Simulation summary

formula; system; method; remark; result
low-density a-InGaZnO4 (ρ = 4.75 g/cm³); "O atom (bonded to 1 In, 1 Ga and 1 Zn; to 2 In, 1 Ga and 1 Zn without the defect; 3.28 Å from the defect) at an O vacancy holding one H (charge -1; as H on metal; the missing O was bonded to 3 In; nearest metals In at 2.0 Å, In at 2.6 Å, In at 2.9 Å, Zn at 3.1 Å and In at 3.6 Å)"; HSE06 on r2SCAN geometries; "such values missed their lab check; a learned potential made the glass; metals trap two of the electrons, and in HSE06 such forms are almost never as stable as charge +1; the sign means little, as η is near 1"; ¹⁷O NMR quadrupolar coupling parameter C_Q -3.54 MHz
amorphous In-Ga-Zn oxide (In:Ga:Zn = 1:2:1); "O atom (bonded to 1 In and 2 Ga; 3.47 Å from the defect) at interstitial H (charge -1; as a hydroxyl; nearest metals Zn at 2.5 Å, Zn at 2.5 Å, Zn at 2.5 Å, Ga at 3.2 Å and Ga at 3.2 Å)"; r2SCAN meta-GGA; "such values missed their lab check; a learned potential made the glass; metals trap two of the electrons, and in HSE06 such forms are almost never as stable as charge +1; includes a lasting rearrangement of the glass"; "¹⁷O NMR quadrupolar coupling parameter C_Q 5.77 MHz; η_Q 0.40"
non-crystalline In–Ga–Zn oxide with [In]:[Ga]:[Zn] = 1:4:1; "O atom (bonded to 2 Ga and 1 Zn; 3.81 Å from the defect) at interstitial H (charge -1; as H on metal; nearest metals Ga at 1.5 Å, Zn at 1.7 Å, Ga at 2.9 Å, Ga at 3.3 Å and Ga at 3.4 Å)"; HSE06 on r2SCAN geometries; "such values missed their lab check; a learned potential made the glass; usually not the lowest form at this charge"; ¹⁷O NMR quadrupolar coupling parameter C_Q 5.17 MHz
non-crystalline In–Ga–Zn oxide with [In]:[Ga]:[Zn] = 1:3:6; "O atom (bonded to 1 Ga and 3 Zn; to 1 In, 1 Ga and 2 Zn without the defect; 3.60 Å from the defect) at interstitial H (charge -1; as a hydroxyl; nearest metals Zn at 2.4 Å, Zn at 2.5 Å, Zn at 2.6 Å, Ga at 2.6 Å and Zn at 3.0 Å)"; HSE06 on r2SCAN geometries; "such values missed their lab check; a learned potential made the glass; metals trap two of the electrons, and in HSE06 such forms are almost never as stable as charge +1; includes a lasting rearrangement of the glass"; ¹⁷O NMR quadrupolar coupling parameter C_Q 1.46 MHz
amorphous In-Ga mixed oxide with a molar In-to-Ga ratio of 3:1; O atom (bonded to 1 In and 2 Ga at 1.81 to 2.14 Å), defect-free, quenched sample 3; r2SCAN with semicore states; "such values missed their lab check; a learned potential made the glass"; ¹⁷O NMR quadrupolar coupling parameter C_Q 4.06 MHz
non-crystalline In–Ga–Zn oxide with [In]:[Ga]:[Zn] = 1:3:2; O atom (bonded to 3 Ga and 1 Zn at 1.85 to 2.12 Å), defect-free, quenched sample 3; LAK on r2SCAN geometries; "such values missed their lab check; a learned potential made the glass"; ¹⁷O NMR quadrupolar coupling parameter C_Q 2.58 MHz
non-crystalline In–Ga–Zn oxide with [In]:[Ga]:[Zn] = 3:1:2; "O atom (bonded to 1 In, 1 Ga and 1 Zn; 2.77 Å from the defect) at an O vacancy holding one H (charge +1; as H on metal; the missing O was bonded to 4 In; nearest metals In at 2.1 Å, In at 2.3 Å, In at 2.3 Å, In at 2.5 Å and Ga at 3.5 Å)"; HSE06 on r2SCAN geometries; "such values missed their lab check; a learned potential made the glass"; ¹⁷O NMR quadrupolar coupling parameter C_Q 5.61 MHz
amorphous Ga-Zn mixed oxide with a molar Ga-to-Zn ratio of 1:1; O atom (bonded to 2 Ga and 1 Zn at 1.89 to 1.95 Å), defect-free, quenched sample 2; r2SCAN meta-GGA; "such values missed their lab check; a learned potential made the glass"; "¹⁷O NMR quadrupolar coupling parameter C_Q 3.74 MHz; η_Q 0.60"
In2O3 (amorphous); "O atom (bonded to 4 In; 2.28 Å from the defect) at interstitial H (charge +1; as a hydroxyl; nearest metals In at 2.5 Å, In at 2.5 Å, In at 2.6 Å, In at 2.7 Å and In at 2.8 Å)"; r2SCAN meta-GGA; "such values missed their lab check; a learned potential made the glass"; "¹⁷O NMR quadrupolar coupling parameter C_Q -2.70 MHz; η_Q 0.72"
amorphous In-Ga-Zn oxide (In:Ga:Zn = 4:2:3); O atom (bonded to 1 In and 2 Ga at 1.96 to 2.22 Å), defect-free, quenched sample 1; r2SCAN with semicore states; "such values missed their lab check; a learned potential made the glass; the sign means little, as η is near 1"; ¹⁷O NMR quadrupolar coupling parameter C_Q 3.40 MHz
non-crystalline In–Ga–Zn oxide with [In]:[Ga]:[Zn] = 1:1:4; "O atom (bonded to 1 Ga and 3 Zn; 3.18 Å from the defect) at an O vacancy holding one H (charge -1; as H on metal; the missing O was bonded to 1 In and 3 Zn; nearest metals Ga at 1.5 Å, In at 1.8 Å, Zn at 2.5 Å, Zn at 2.6 Å and Zn at 3.3 Å)"; LAK on r2SCAN geometries; "such values missed their lab check; a learned potential made the glass; metals trap two of the electrons, and in HSE06 such forms are almost never as stable as charge +1"; ¹⁷O NMR quadrupolar coupling parameter C_Q -2.50 MHz
amorphous In-Zn mixed oxide with a molar In-to-Zn ratio of 1:5; O atom (bonded to 1 In and 3 Zn at 2.03 to 2.21 Å), defect-free, quenched sample 2; HSE06 on r2SCAN geometries; "such values missed their lab check; a learned potential made the glass"; ¹⁷O NMR quadrupolar coupling parameter C_Q -2.13 MHz
amorphous In-Zn mixed oxide with a molar In-to-Zn ratio of 1:3; O atom (bonded to 3 In and 1 Zn at 2.07 to 2.39 Å), defect-free, quenched sample 1; HSE06 on r2SCAN geometries; "such values missed their lab check; a learned potential made the glass"; ¹⁷O NMR quadrupolar coupling parameter C_Q -4.37 MHz
Ga2O3 (amorphous); "O atom (bonded to 3 Ga; 2.91 Å from the defect) at interstitial H (charge -1; as H on metal; nearest metals Ga at 1.6 Å, Ga at 2.5 Å, Ga at 2.6 Å, Ga at 2.8 Å and Ga at 3.7 Å)"; LAK on r2SCAN geometries; "such values missed their lab check; a learned potential made the glass; usually not the lowest form at this charge; includes a lasting rearrangement of the glass"; ¹⁷O NMR quadrupolar coupling parameter C_Q 6.39 MHz
amorphous In-Zn mixed oxide with a molar In-to-Zn ratio of 5:1; "O atom (bonded to 3 In; 3.50 Å from the defect) at an O vacancy (charge 0; the missing O was bonded to 4 In; nearest metals In at 1.8 Å, In at 2.0 Å, In at 2.8 Å, In at 2.8 Å and In at 3.7 Å)"; r2SCAN meta-GGA; "such values missed their lab check; a learned potential made the glass; the structure isn't a minimum in HSE06; it may ionize in a larger cell; includes a lasting rearrangement of the glass"; "¹⁷O NMR quadrupolar coupling parameter C_Q 3.64 MHz; η_Q 0.35"
amorphous In-Ga-Zn oxide (In:Ga:Zn = 3:2:1); O atom (bonded to 2 In and 1 Ga at 1.89 to 2.18 Å), defect-free, quenched sample 1; r2SCAN with semicore states; "such values missed their lab check; a learned potential made the glass"; ¹⁷O NMR quadrupolar coupling parameter C_Q -2.89 MHz
non-crystalline In–Ga–Zn oxide with [In]:[Ga]:[Zn] = 2:2:1; O atom (bonded to 2 In and 1 Ga at 1.87 to 2.16 Å), defect-free, quenched sample 1; LAK on r2SCAN geometries; "such values missed their lab check; a learned potential made the glass"; ¹⁷O NMR quadrupolar coupling parameter C_Q 4.72 MHz
amorphous In-Ga-Zn oxide (In:Ga:Zn = 3:1:1); O atom (bonded to 2 In and 1 Zn at 1.92 to 2.10 Å), defect-free, quenched sample 4; r2SCAN meta-GGA; "such values missed their lab check; a learned potential made the glass"; "¹⁷O NMR quadrupolar coupling parameter C_Q 4.40 MHz; η_Q 0.43"
non-crystalline In–Ga–Zn oxide with [In]:[Ga]:[Zn] = 5:1:3; "O atom (bonded to 3 In and 1 Zn; 3.26 Å from the defect) at an O vacancy (charge 0; the missing O was bonded to 2 In and 2 Zn; nearest metals In at 1.4 Å, Zn at 1.8 Å, Zn at 2.6 Å, In at 2.6 Å and Zn at 3.1 Å)"; r2SCAN meta-GGA; "such values missed their lab check; a learned potential made the glass; the sign means little, as η is near 1"; "¹⁷O NMR quadrupolar coupling parameter C_Q 1.96 MHz; η_Q 0.94"
amorphous In-Ga mixed oxide with a molar In-to-Ga ratio of 1:1; "O atom (bonded to 1 In and 2 Ga; 3.26 Å from the defect) at an O vacancy holding one H (charge +1; as H on metal; the missing O was bonded to 3 In and 1 Ga; nearest metals Ga at 1.8 Å, In at 2.3 Å, In at 2.4 Å, Ga at 3.2 Å and In at 3.3 Å)"; r2SCAN meta-GGA; "such values missed their lab check; a learned potential made the glass"; "¹⁷O NMR quadrupolar coupling parameter C_Q 4.65 MHz; η_Q 0.67"
non-crystalline In–Ga–Zn oxide with [In]:[Ga]:[Zn] = 10:1:1; "O atom (bonded to 3 In; 3.24 Å from the defect) at interstitial H (charge +1; as a hydroxyl; nearest metals In at 2.6 Å, In at 2.7 Å, In at 2.8 Å, Ga at 3.0 Å and In at 3.2 Å)"; r2SCAN meta-GGA; "such values missed their lab check; a learned potential made the glass"; "¹⁷O NMR quadrupolar coupling parameter C_Q 6.26 MHz; η_Q 0.31"
non-crystalline In–Ga–Zn oxide with [In]:[Ga]:[Zn] = 5:1:6; O atom (bonded to 2 In and 2 Zn at 2.01 to 2.32 Å), defect-free, quenched sample 2; r2SCAN meta-GGA; "such values missed their lab check; a learned potential made the glass"; "¹⁷O NMR quadrupolar coupling parameter C_Q 1.96 MHz; η_Q 0.28"
non-crystalline In–Ga–Zn oxide with [In]:[Ga]:[Zn] = 1:1:2; "O atom (bonded to 2 In and 1 Ga; 3.98 Å from the defect) at an O vacancy holding two H (charge +2; as one H on metal and a hydroxyl; the missing O was bonded to 1 In and 3 Zn; nearest metals Zn at 2.0 Å, Zn at 2.0 Å, In at 2.1 Å, Zn at 2.4 Å and Zn at 3.6 Å)"; LAK on r2SCAN geometries; "such values missed their lab check; a learned potential made the glass"; ¹⁷O NMR quadrupolar coupling parameter C_Q 4.55 MHz
amorphous In-Zn mixed oxide with a molar In-to-Zn ratio of 1:2; "O atom (bonded to 3 In and 1 Zn; 3.39 Å from the defect) at an O vacancy holding two H (charge 0; as two H on metals; the missing O was bonded to 4 In; nearest metals In at 2.3 Å, In at 2.6 Å, In at 2.6 Å, In at 2.8 Å and Zn at 3.0 Å)"; r2SCAN meta-GGA; "such values missed their lab check; a learned potential made the glass"; "¹⁷O NMR quadrupolar coupling parameter C_Q 2.31 MHz; η_Q 0.73"
non-crystalline In–Ga–Zn oxide with [In]:[Ga]:[Zn] = 2:1:1; "O atom (bonded to 2 In and 1 Ga; 3.40 Å from the defect) at an O vacancy (charge 0; the missing O was bonded to 2 In, 1 Ga and 1 Zn; nearest metals Zn at 1.4 Å, In at 2.3 Å, In at 2.4 Å, Ga at 2.4 Å and Zn at 3.5 Å)"; HSE06 on r2SCAN geometries; "such values missed their lab check; a learned potential made the glass; it may ionize in a larger cell"; ¹⁷O NMR quadrupolar coupling parameter C_Q 3.66 MHz